First-principles data

MACE-MPA-0 (machine-learned potential) run on PbSrZrSnO6 [P4/mmm] finished: lowest q = 0 optical phonon frequency ν_opt (minus sign if imaginary) = -96.92 1/cm
MACE-MPA-0 (machine-learned potential) run on CdMnTi2O6 [R3] finished: lowest q = 0 optical phonon frequency ν_opt (minus sign if imaginary) = 126.8 1/cm
MACE-MPA-0 (machine-learned potential) run on Pb2Zr2Ni3O8 [I4/mmm] (remark: doubtful: it relaxed to a cell whose proportions differ from the given one's by over 8%) finished: lowest q = 0 optical phonon frequency ν_opt (minus sign if imaginary) = -162.2 1/cm
MACE-MPA-0 (machine-learned potential) run on β-Y2Si2O7 [C2/m], +1.5% uniaxial strain along [010] finished: lowest q = 0 optical phonon frequency ν_opt (minus sign if imaginary) = 110.7 1/cm
PBE run on Na2O [Fm-3m], biaxially strained by +2.4% in the (110) plane finished: lowest q = 0 optical phonon frequency ν_opt (minus sign if imaginary) = 216.0 1/cm, one-third of the trace of the high-frequency dielectric tensor = 3.322, n∞ (orientational average) = 1.823
SevenNet-0 (machine-learned potential) run on Sc2AlBiO6 [R3] finished: lowest q = 0 optical phonon frequency ν_opt (minus sign if imaginary) = 106.6 1/cm
PET-MAD-S 1.6 (machine-learned potential) run on Hf2SeSH4 [P4/mmm] finished: lowest q = 0 optical phonon frequency ν_opt (minus sign if imaginary) = -339.6 1/cm
r2SCAN run on InAl2P3 [P3m1], biaxially strained by -3.6% in the (0001) plane finished: lowest q = 0 optical phonon frequency ν_opt (minus sign if imaginary) = 64.96 1/cm, one-third of the trace of the high-frequency dielectric tensor = 7.935
PBE run on LiBaScTeO6 [F-43m] finished: lowest q = 0 optical phonon frequency ν_opt (minus sign if imaginary) = -301.7 1/cm
r2SCAN+rVV10 run on akimotoite (MgSiO3) [R-3], uniaxially strained by -1% along [0001] finished: lowest q = 0 optical phonon frequency ν_opt (minus sign if imaginary) = 300.0 1/cm
PET-MAD-S 1.6 (machine-learned potential) run on zinc-blende Si0.5Ge0.5, biaxially strained by +3.6% in the (110) plane, cell otherwise fixed finished: lowest q = 0 optical phonon frequency ν_opt (minus sign if imaginary) = 374.7 1/cm
MACE-MPA-0 (machine-learned potential) run on HfNb2O6 [C222] finished: lowest q = 0 optical phonon frequency ν_opt (minus sign if imaginary) = 51.14 1/cm